DFT results

Within DFT-PBEsol, Sc2Rh4ZnSn (R-3m) is found to have a calculated E_gap of 0.00 eV.